Within r2SCAN, an In atom (bonded to 5 O and 1 H; to 5 O without the defect; 1.82 Å from the defect) at an O vacancy holding one H (charge -1; as H on metal; the missing O was bonded to 3 In; nearest metals In at 1.8 Å, In at 2.1 Å, In at 2.4 Å, In at 3.4 Å and In at 3.6 Å) in amorphous In-Zn oxide (In:Zn = 5:1) (remark: not checked against measurements; a learned potential made the glass; it may ionize in a larger cell; metals trap two of the electrons, and in HSE06 such forms are almost never as stable as charge +1; without the cell's charged background, about 0.2 eV higher per unit of positive charge; with the core hole its sign may differ) is found to have an initial-state ΔBE(In 1s) vs. the In mean in the defect-free film of 0.67 eV and an initial-state chemical shift of the In 1s XPS binding energy from the same atom's defect-free value of 0.49 eV.